Computed values

At the hybrid DFT (HSE06) level, Ag4TeS5 in I4/m, no. 87 (under 2.5 GPa pressure) shows a N(E) within ~0.2 eV of EF of 0.390 states/eV per atom.
At the DFT (LDA) level, Pt2NbS4Te2 in C2/m, no. 12 (lattice fixed to that of VPt2S4Te2) shows a N(E) within ~0.2 eV of EF of 0.562 states/eV per atom.
At the DFT (r2SCAN) level, Zn2SSe in I4_1/amd, no. 141 shows a N(E) within ~0.2 eV of EF of 0.204 states/eV per atom.
At the DFT (r2SCAN) level, GeSi4C in Imm2, no. 44 (+1.6% axial strain in the [010] direction) shows a N(E) within ~0.2 eV of EF of 0.015 states/eV per atom, an elastic strain energy of 3.043 meV/atom and an applied uniaxial stress (σ > 0 for tension) of 3.527 GPa.
According to DFT (r2SCAN), B2 AlIr in Pm-3m, no. 221 has a N(E) within ~0.2 eV of EF of 0.256 states/eV per atom and an average band velocity magnitude at EF of 4.643 10⁵ m/s.
According to DFT-PBEsol, Sr2Zr2N5 in P4/mmm has a N(E) within ~0.2 eV of EF of 0.555 states/eV per atom, a shear modulus (VRH average) of 38.93 GPa, an E_VRH of 105.2 GPa, a C11 of 190.1 GPa, a C12 of 95.26 GPa and a C13 of 85.10 GPa.
At the DFT (r2SCAN) level, AgCo4Ti3 in R-3m, no. 166 (lattice fixed to that of Ti3Co4Cu) shows a N(E) within ~0.2 eV of EF of 0.705 states/eV per atom, a shear modulus (VRH average) of 62.27 GPa, an E_VRH of 172.1 GPa, a C11 of 362.5 GPa, a C12 of 201.6 GPa and a C13 of 174.3 GPa.
At the MS-PBEl level, PdIr3 in Pmmn, no. 59 (lattice fixed to that of Co3Pd) shows a N(E) within ~0.2 eV of EF of 1.107 states/eV per atom.